Simulation summary

Task: estimate the r²SCAN result for IrOPPa [No. 129].
Answer: first-neighbor distance r(Pa–O) 2.36 angstrom and first-neighbor distance r(Ir–P) 2.40 angstrom

Q: What does HSE06 give for C<sub>12</sub>H<sub>10</sub>Br<sub>2</sub> [No. 15]?
A: The calculated E<sub>g</sub>^dir is 3.74 eV and the calculated band-gap energy (incl. SOC) is 3.69 eV.

Q: What does r²SCAN give for BaCu<sub>4</sub>Sb<sub>2</sub> [No. 166]?
A: The interband ε<sub>2</sub> averaged over 800–2500 nm is 10.

Task: estimate the r²SCAN+U result for Ag<sub>3</sub>Br<sub>2</sub>F<sub>6</sub>Fe [No. 5].
Answer: Fe local moment 3.99 Bohr magnetons and Br local moment -0.25 Bohr magnetons

Q: What does r²SCAN give for Cs<sub>3</sub>O<sub>6</sub>Rh<sub>2</sub> [No. 148]?
A: The formation enthalpy is -1.2 eV per atom.

Q: What does r²SCAN give for CaO<sub>6</sub>SbTa [No. 163]?
A: The Pugh ratio (K/G) is 2.05, the v<sub>l</sub> is 5.47 km/s, the transverse sound velocity is 2.97 km/s, the mean sound velocity v<sub>m</sub> is 3.32 km/s, the T<sub>Debye</sub> is 416 K and the κ<sub>L</sub>,min is 1.1 W/m·K.

Q: What does r²SCAN give for CrFeNbV [No. 216]?
A: The 450 nm reflectance is 52 %, the 550 nm reflectance is 56 %, the 633 nm reflectance is 58 % and the 650 nm reflectance is 58 %.

Q: What does r²SCAN give for Zr6CoRh [I4/mmm]?
A: The formation enthalpy is -0.3 eV per atom.

Task: estimate the HSE06 result for CeAcBeN3 [P21/m].
Answer: calculated E<sub>g</sub>^dir 1.72 eV, calculated band-gap energy (incl. SOC) 1.55 eV and calculated SOC-corrected minimum direct gap 1.71 eV

Task: estimate the r²SCAN+rVV10 shifted to the HSE06 gap result for BeCl<sub>4</sub>KTl [No. 11].
Answer: n(589 nm) nearly ⊥ bc 1.81, index of refraction along b at a wavelength of 589 nm 1.83 and principal refractive index at 589 nm (axis inclined 7° to c) 1.84

Q: What does r²SCAN give for Cr<sub>8</sub>TaZr<sub>3</sub> [No. 160]?
A: The first-neighbor distance r(Cr–Cr) is 2.46 angstrom, the first-neighbor distance r(Zr–Cr) is 2.89 angstrom and the first-neighbor distance r(Ta–Cr) is 2.90 angstrom.

Q: What does r²SCAN give for Nb5WMo4 [P4/mmm]?
A: The worst-axis ρ<sub>0λ</sub> is 8.03 ×10⁻¹⁶ Ω m².